DFT results

alpha-quartz SiO2 [P3221], Ge on Si's site next to a vacancy of O, charge 0, atom: O with 1 Si at 1.61 Å and 1 Ge at 1.78 Å, 1.8 Å from the defect | r2SCAN meta-GGA | net Bader charge on O in the ground state: -1.47 e | change in O Bader charge relative to the perfect crystal: 0.16 e
OH-terminated m-HfO2(-111) (terminal OH: 2.3 nm⁻², bridging OH: 2.3 nm⁻²), O atom (in CO2; bonded to C, and to Hf of the surface; one of 2 alike) of reacted CO2 (turned into CHO3 (with OH from the slab, on Hf)), at a coverage of 0.76/nm² | r²SCAN on r²SCAN+rVV10 geometries (remark: other products may be lower) | net Bader charge of the oxygen atom in the ground state: -1.25 e | QTAIM charge of O in the presence of the core hole, including the hole's charge: -0.71 e | extra electrons in the adsorbate's Bader volumes with the core hole relative to the ground state (overestimate of charge transfer): 0.33 | full span of initial-state O 1s XPS shifts within the set of like atoms (highest − lowest): 0.16 eV